Calculated properties

We ran LDA on indium(III) telluride [No. 166] (remark: doubtful: it includes the strain energy of another functional's geometry) and found that its energy of formation is -0.25 eV/atom. Experiment gives In2Te3 (F-43m) a formation enthalpy of -191.6 kJ/mol (298.15 K).
When Sc2AlInN4 [Cmmm] is calculated with PBE, the shear modulus (Hill average) is 134.4 GPa, the Young's modulus (Hill average) is 327.2 GPa, the energy of mixing from Sc3InN4 and Al3InN4 in the Cmmm structure is 39.48 meV/atom and the hole mass (harmonic mean over directions) is 0.296 m_e.
When a (111)-oriented surface of fluorite-type cobalt disilicide (6.1 Å film) is calculated with PBE, the density of states within about 0.2 eV of the Fermi level is 0.556 states/eV per atom.
When a (010)-oriented surface of Ga3 In1 N4 [No. 8] (6.6 Å film) is calculated with MACE-MPA-0 (machine-learned potential), the surface energy is 1.36 J/m2.
We ran PBE+rVV10L on a 2D sheet of 2H-tungsten ditelluride [No. 194] (2 layers) and found that its theoretical band gap is 1.02 eV. Experiment gives WTe2 (1T', 6-layer polytype) a band gap of 0.06 eV (quantum spin Hall monolayer on bilayer graphene/6H-SiC, scanning tunneling spectroscopy).
We ran PBEsol on ZrTa5Au2 [P-4m2] and found that its energy of mixing from Zr3Au and Ta3Au in the Pm-3n structure is 7.221 meV/atom.
When a (0001)-oriented film of alumina (about 9 Å thick, with Ga for the outermost Al) is calculated with PBEsol, the theoretical band gap is 3.96 eV.
We ran SevenNet-0 (machine-learned potential) on C3 Hf2 Ta1 [No. 139] and found that its shear modulus (Hill average) is 145.3 GPa, its Young's modulus (Hill average) is 372.3 GPa, its elastic constant C11 is 462.4 GPa, its elastic constant C12 is 252.8 GPa, its elastic constant C13 is 131.8 GPa and its elastic constant C33 is 588.0 GPa.
When the (100) surface of HfZrO4 [Pmmn] (3.6 Å film) is calculated with HSE06@PBE, the ionization energy is 7.31 eV.
We ran PBEsol on a (010)-oriented surface of Co1 Fe3 [No. 71] (5.9 Å film) and found that its mean distance to the nearest neighbour is 2.397 Å, its distance between the film's outermost nuclei is 3.954 Å and its shortest distance between two atoms is 2.360 Å.
When O_N (next to 3 Si and 1 Zn) in zinc silicon nitride [No. 160] (1 in 14) is calculated with PBEsol+D3(BJ) (remark: doubtful), the net spin moment of the cell is 0.196 μB and the largest spin moment on one atom is 0.013 μB.
When a (11-20)-oriented surface of B1 Ga1 P2 [No. 156] (7.0 Å film) is calculated with SCAN, the ionization energy is 5.41 eV.